Computed values

| compound | system | method | remark | stable charge across the gap of amorphous InGaZnO4 [e] |
|---|---|---|---|---|
| Al on Ga's site near the interface of amorphous SiO2 on amorphous InGaZnO4 | 6.4 Å into the amorphous InGaZnO4 from interface 1 | DFT (r2SCAN) | one site in one model; shallow levels aren't counted | 0.00 |
| an O vacancy with added H near the interface of amorphous Al2O3 on amorphous InGaZnO4 | 0.2 Å into the amorphous InGaZnO4 from interface 1 | DFT (r2SCAN) | one site in one model; shallow levels aren't counted; the passivant doesn't stay bonded at the defect; its depth differs with its charge | 3 |
| oxygen-vacancy–hydrogen complex near the interface of an amorphous HfO2 film on amorphous InGaZnO4 | z = 2.4 Å into amorphous InGaZnO4, with z = 0 at interface 1 | DFT (r2SCAN) | one site in one model; shallow levels aren't counted; the passivant doesn't stay bonded at the defect; includes a wider rearrangement of the stack; its depth differs with its charge | 3 |